Simulation summary

Crystal & Space group & Method & Remark & Pugh's ductility index (B/G) & Longitudinal elastic wave velocity (vl) [km/s] & Shear wave velocity [km/s] & Debye sound velocity vD [km/s] & ΘD [K] & κ_min [W m-1 K-1] \\
\hline
Ti-V-Fe compound Ti4VFe3 & P4/mmm & r2SCAN & metallic, and in good metals electrons carry most of the heat & 1.81 & 6.84 & 3.85 & 4.29 & 537 & 1.4 \\
manganese cobalt gallium silicide (Mn2Co4GaSi) & R-3m & r2SCAN & metallic, and in good metals electrons carry most of the heat & 1.84 & 6.74 & 3.79 & 4.21 & 562 & 1.6 \\